According to r2SCAN+D3(BJ), PtS4Se2Sn2 (C2/m) ((100) plane strained biaxially by -1%) has an energy difference ΔE with respect to the unstrained lattice of 1.030 meV/atom and an average in-plane stress (tensile positive) of -0.736 GPa.
According to PBEsol, NaLiBe2P2 (P-3m1) (remark: without LO-TO splitting) has a top zone-centre optical mode of 674 cm⁻¹.